Simulation summary

compound	case	functional	remark	result
O₂* → 2 O* on CO-precovered Rh(111) (6.0 CO/nm²)	1.01 nm² cell	harmonic transition-state theory on rev-vdW-DF2	this method missed its lab check on clean surfaces' barriers	log10 of the forward rate constant in s⁻¹ (200 °C) 11.3; log10 of the forward rate constant in s⁻¹ (300 °C) 11.6; log10 of the forward rate constant in s⁻¹ (400 °C) 11.8; log10 of the backward rate constant in s⁻¹ (300 °C, per site at unit coverages) -8.3
transfer of the (CH₃)₃CN ligand from adsorbed Mo((CH₃)₃CN) to the Mo(321) surface, giving Mo* and (CH₃)₃CN*	-	harmonic transition-state theory on r²SCAN+rVV10//rev-vdW-DF2	the same calculation in rev-vdW-DF2 missed its lab check on barriers	log10 of the forward rate constant in s⁻¹ (200 °C) 5.1; log10 of the forward rate constant in s⁻¹ (300 °C) 6.4; log10 of the forward rate constant in s⁻¹ (400 °C) 7.4; log10 of the backward rate constant in s⁻¹ (300 °C, per site at unit coverages) 7.3
reaction C2H2* → 2 CH* on Al-terminated θ-CuAl2(001)	-	harmonic transition-state theory on r²SCAN+rVV10//rev-vdW-DF2	the same calculation in rev-vdW-DF2 missed its lab check on barriers; the surface itself rearranges	log10 of the forward rate constant in s⁻¹ (200 °C) -0.2; log10 of the forward rate constant in s⁻¹ (300 °C) 2.1; log10 of the forward rate constant in s⁻¹ (400 °C) 3.7; log10 of the backward rate constant in s⁻¹ (300 °C, per site at unit coverages) -5.4; log10 of the reaction probability per collision from the gas (300 °C) 0.0
reaction Ru(C2H5)Cp(CO)2* → Ru(cyclo[CCHCHCHCH])(C2H5)(CO)2* + H* on Ru(0001) precovered with 10.1 O per nm²	1.59 nm² cell	harmonic transition-state theory on r²SCAN+rVV10//rev-vdW-DF2	the same calculation in rev-vdW-DF2 missed its lab check on clean surfaces' barriers; may be too fast, as any rise to the separated fragments isn't counted	log10 of the forward rate constant in s⁻¹ (200 °C) 1.7; log10 of the forward rate constant in s⁻¹ (300 °C) 4.0; log10 of the forward rate constant in s⁻¹ (400 °C) 5.6
dissociation of adsorbed P2 into 2 adsorbed P atoms on Ni/Si-terminated NiSi(111)	-	harmonic transition-state theory on optB88-vdW//rev-vdW-DF2	the same calculation in rev-vdW-DF2 missed its lab check on barriers	log10 of the forward rate constant in s⁻¹ (200 °C) 8.1; log10 of the forward rate constant in s⁻¹ (300 °C) 8.9; log10 of the forward rate constant in s⁻¹ (400 °C) 9.4; log10 of the backward rate constant in s⁻¹ (300 °C, per site at unit coverages) 3.4
surface reaction hfac(ads) + H₂O(ads) → Hhfac(ads) + OH(ads) on Ir(211)	Hhfac: hexafluoroacetylacetone (enol), hfac: hexafluoroacetylacetonate	harmonic transition-state theory on rev-vdW-DF2	this method missed its lab check on barriers	log10 of the forward rate constant in s⁻¹ (200 °C, per site at unit coverages) 9.9; log10 of the forward rate constant in s⁻¹ (300 °C, per site at unit coverages) 10.1; log10 of the forward rate constant in s⁻¹ (400 °C, per site at unit coverages) 10.2; log10 of the backward rate constant in s⁻¹ (300 °C, per site at unit coverages) 9.2
reaction Ti(CH3CH(CH3)O)2* → Ti(CH3CH(CH3)O)* + CH3CH(CH3)O* on Si-terminated C54-TiSi2(111)	-	harmonic transition-state theory on optB88-vdW//rev-vdW-DF2	the same calculation in rev-vdW-DF2 missed its lab check on barriers	log10 of the forward rate constant in s⁻¹ (200 °C) 9.1; log10 of the forward rate constant in s⁻¹ (300 °C) 9.7; log10 of the forward rate constant in s⁻¹ (400 °C) 10.1; log10 of the backward rate constant in s⁻¹ (300 °C, per site at unit coverages) 10.7
Mo(NH₂)I₂(ad) → Mo(NH)I₂(ad) + H(ad) on β-Mo₂N(001) (Mo/N-terminated)	-	harmonic transition-state theory on optB88-vdW//rev-vdW-DF2	the same calculation in rev-vdW-DF2 missed its lab check on barriers; the program warned about an electronic state	log10 of the forward rate constant in s⁻¹ (200 °C) -0.2; log10 of the forward rate constant in s⁻¹ (300 °C) 2.3; log10 of the forward rate constant in s⁻¹ (400 °C) 4.0; log10 of the backward rate constant in s⁻¹ (300 °C, per site at unit coverages) 0.3
the reaction SiCl4* → SiCl3* + Cl* on Si-terminated tetragonal MoSi2(112)	-	harmonic transition-state theory on optB88-vdW//rev-vdW-DF2	the same calculation in rev-vdW-DF2 missed its lab check on barriers	log10 of the forward rate constant in s⁻¹ (200 °C) 3.4; log10 of the forward rate constant in s⁻¹ (300 °C) 5.0; log10 of the forward rate constant in s⁻¹ (400 °C) 6.1; log10 of the backward rate constant in s⁻¹ (300 °C, per site at unit coverages) -7.9; log10 of the reaction probability per collision from the gas (300 °C) -6.6
*CH₃CH → *CH₂CH + *H on t-WSi₂(112) (tetragonal phase, Si-terminated)	-	harmonic transition-state theory on r²SCAN+rVV10//rev-vdW-DF2	the same calculation in rev-vdW-DF2 missed its lab check on barriers; the surface itself rearranges	log10 of the forward rate constant in s⁻¹ (200 °C) 2.1; log10 of the forward rate constant in s⁻¹ (300 °C) 4.0; log10 of the forward rate constant in s⁻¹ (400 °C) 5.3
*Al(C₂H₅)₃ + *IrCl(CO)₃ → *Al(C₂H₅)₃Cl + *Ir(CO)₃ on the mixed Al/Ir-terminated IrAl(110) surface	-	harmonic transition-state theory on rev-vdW-DF2	this method missed its lab check on barriers; a bond is so stretched that an adsorbate may be little more than its pieces; the barrier may be far too high, as the path may not begin at the reactant's lowest pose; no saddle was found on the path	log10 of the forward rate constant in s⁻¹ (200 °C, per site at unit coverages) 7.1; log10 of the forward rate constant in s⁻¹ (300 °C, per site at unit coverages) 8.1; log10 of the forward rate constant in s⁻¹ (400 °C, per site at unit coverages) 8.8; log10 of the backward rate constant in s⁻¹ (300 °C, per site at unit coverages) 5.8
splitting of chemisorbed AlF₂I into adsorbed AlF₂ and an iodine adatom on Al-terminated Al₃Ta(110)	-	harmonic transition-state theory on optB88-vdW//rev-vdW-DF2	the same calculation in rev-vdW-DF2 missed its lab check on barriers	log10 of the forward rate constant in s⁻¹ (200 °C) 6.7; log10 of the forward rate constant in s⁻¹ (300 °C) 7.8; log10 of the forward rate constant in s⁻¹ (400 °C) 8.6; log10 of the backward rate constant in s⁻¹ (300 °C, per site at unit coverages) 11.7; log10 of the reaction probability per collision from the gas (300 °C) 0.0
the reaction CCCCC* → CCCC* + C* on Si-terminated NbSi2(10-12)	-	harmonic transition-state theory on RPBE//rev-vdW-DF2	the surface itself rearranges	log10 of the forward rate constant in s⁻¹ (200 °C) -2.2; log10 of the forward rate constant in s⁻¹ (300 °C) 0.4; log10 of the forward rate constant in s⁻¹ (400 °C) 2.2; log10 of the backward rate constant in s⁻¹ (300 °C, per site at unit coverages) -2.4
splitting of chemisorbed Al(CH₃)Cl into adsorbed Al(CH₃) and a chlorine adatom on Al-terminated RuAl(100)	-	harmonic transition-state theory on rev-vdW-DF2	this method missed its lab check on barriers	log10 of the forward rate constant in s⁻¹ (200 °C) 7.1; log10 of the forward rate constant in s⁻¹ (300 °C) 8.1; log10 of the forward rate constant in s⁻¹ (400 °C) 8.9; log10 of the backward rate constant in s⁻¹ (300 °C, per site at unit coverages) 11.8
CH₃N(CH₃)CH₂C(CH₂)O(ads) → CH₃N(CH₂)CH₂C(CH₂)O(ads) + H(ads) on the Cu(111) surface	-	harmonic transition-state theory on rev-vdW-DF2	this method missed its lab check on barriers	log10 of the forward rate constant in s⁻¹ (200 °C) 2.4; log10 of the forward rate constant in s⁻¹ (300 °C) 4.4; log10 of the forward rate constant in s⁻¹ (400 °C) 5.9; log10 of the backward rate constant in s⁻¹ (300 °C, per site at unit coverages) 10.1
surface dissociation step HCHO* + * → HCO* + H* on Co/Si-terminated CoSi₂(110)	-	harmonic transition-state theory on optB88-vdW//rev-vdW-DF2	the same calculation in rev-vdW-DF2 missed its lab check on barriers	log10 of the forward rate constant in s⁻¹ (200 °C) 4.4; log10 of the forward rate constant in s⁻¹ (300 °C) 5.9; log10 of the forward rate constant in s⁻¹ (400 °C) 7.0; log10 of the backward rate constant in s⁻¹ (300 °C, per site at unit coverages) 10.9; log10 of the reaction probability per collision from the gas (300 °C) 0.0
reaction Ir(acac)(CO)* → Ir(acac)* + CO* on Si-terminated IrSi(011) (axes b < a < c)	acac: acetylacetonate	harmonic transition-state theory on rev-vdW-DF2	this method missed its lab check on barriers; the barrier may be far too high, as the path may not begin at the reactant's lowest pose	log10 of the forward rate constant in s⁻¹ (200 °C) -6.2; log10 of the forward rate constant in s⁻¹ (300 °C) -2.5; log10 of the forward rate constant in s⁻¹ (400 °C) 0.0; log10 of the backward rate constant in s⁻¹ (300 °C, per site at unit coverages) 5.5
the reaction CH3C(C)CH* → CH3C(C)C* + H* on Ni(111)	-	harmonic transition-state theory on RPBE//rev-vdW-DF2	-	log10 of the forward rate constant in s⁻¹ (200 °C) 5.3; log10 of the forward rate constant in s⁻¹ (300 °C) 6.7; log10 of the forward rate constant in s⁻¹ (400 °C) 7.7; log10 of the backward rate constant in s⁻¹ (300 °C, per site at unit coverages) 7.5